single Ar atom inserted into amorphous TiSi, in one cell, at the highest saddle of the easiest endless path, with nearby atoms Ti 2.34, Ti 2.40, Ti 2.45, Si 2.68 Å away
functional: DFT-r2SCAN
remark: a learned potential made the glass; no mode is imaginary here, as the unstable one also moves the host
vibrational frequency of Ar in the fixed host (lowest of three modes): 33 cm⁻¹
vibrational frequency of Ar in the fixed host (middle of three modes): 234 cm⁻¹
vibrational frequency of Ar in the fixed host (highest of three modes): 327 cm⁻¹

Ni₂Al₃ in P-3m1, Hf on the Ni site (HfNi), rich limits from the elemental reference phases or the onset of spontaneous vacancy formation, neglecting secondary compound phases
functional: PBEsol on r2SCAN geometries
remark: not checked against measurements; may not be converged with the cell's size
solution energy (Ni-rich, Hf from bulk Hf): 3.95 eV
solution energy (Al-rich, Hf from bulk Hf): 2.39 eV

silicon carbodiimide nitride in Aea2, Cd on the C site (CdC)
functional: DFT-r2SCAN
distance from the Cd atom to its nearest neighbour, N (charge +3): 2.31 Å
displacement of the Cd atom from the lattice site (charge +3): 2.46 Å
distance from the Cd atom to its nearest neighbour, N (charge +2): 2.37 Å
displacement of the Cd atom from the lattice site (charge +2): 1.95 Å
distance from the Cd atom to its nearest neighbour, Si (charge 0): 2.67 Å
displacement of the Cd atom from the lattice site (charge 0): 0.43 Å

amorphous 5:1:3 indium-gallium-zinc oxide, O atom (bonded to 1 In and 2 Ga; 3.71 Å from the defect) at interstitial H (charge -1; as a hydroxyl; nearest metals Zn at 2.3 Å, Zn at 2.4 Å, In at 2.5 Å, Zn at 2.7 Å and Ga at 2.8 Å)
functional: DFT-r2SCAN
remark: such values missed their lab check; a learned potential made the glass; the structure isn't a minimum in HSE06; it may ionize in a larger cell; metals trap two of the electrons, and in HSE06 such forms are almost never as stable as charge +1; includes a lasting rearrangement of the glass; the sign means little, as η is near 1
quadrupole coupling C_Q of ¹⁷O: 4.62 MHz
field-gradient asymmetry η: 0.94

Pt(MeCp)Me3 adsorbed on bare In0.5Ga0.5As(110), undissociated, 0.69 molecules/nm²
functional: rev-vdW-DF2//r2SCAN+rVV10
remark: the same calculation in r2SCAN+rVV10 missed its lab check; partly dissociated, with a bond stretched by over 18%; the alloy is an ordered stand-in
adsorption energy (negative if bound): -0.82 eV

θ-TaN(0001), with a full layer of NH in the places of the next N, band of the bend of NH bonded to three Ta (the 3rd highest in wavenumber of 3 such; 11 modes per cell), simulation cell of 0.9 nm²
functional: r2SCAN+rVV10
remark: such values missed their lab check in r2SCAN+rVV10; an idealized termination
harmonic wavenumber (intensity-weighted mean): 619 cm-1
harmonic wavenumber with D in place of H: 493 cm-1

interstitial O in amorphous In-Zn oxide (In:Zn = 1:3), mean over sites
functional: HSE06 (relaxed in HSE06)
remark: a learned potential made the glass; not checked against measurements; it may sooner change its charge at some sites; a lower hop is often missed
lowest single-hop barrier (charge -2, the spare oxide ion moves on): 0.69 eV

zinc-blende gallium monoarsenide in F-43m, interstitial C atom (Cᵢ), neutral charge state, spin magnetic moment 2 μ_B
functional: PBEsol (partly with r2SCAN force constants) + T-matrix and Boltzmann transport
remark: the same calculation in r2SCAN missed its lab check; leaves out scattering by the defect's spin or reorientation; from a small supercell, whose images affect the defect strongly
lattice thermal conductivity at 300 K (1e17 defects/cm³): 35.9 W/(m K)
lattice thermal conductivity at 300 K (1e18 defects/cm³): 35.4 W/(m K)
lattice thermal conductivity at 300 K (1e19 defects/cm³): 31.8 W/(m K)
lattice thermal conductivity at 300 K (1e20 defects/cm³): 20.9 W/(m K)
lattice thermal conductivity at 300 K (1e21 defects/cm³): 9.45 W/(m K)